Calculated properties

| Formula | Symmetry | Theory | Result |
|---|---|---|---|
| Rb₄CuCd₃F₁₂ | I4/mmm | r2SCAN+U | volume 16.3 Å³ per atom |
| C9H4Cl3IO | P-1 | r2SCAN+rVV10 | elastic constant (C44) 7.9 GPa; elastic constant (C55) 9.0 GPa; elastic constant (C66) 5.6 GPa; elastic constant (C14) -0.3 GPa; elastic constant (C15) 1.6 GPa; elastic constant (C16) 0.7 GPa |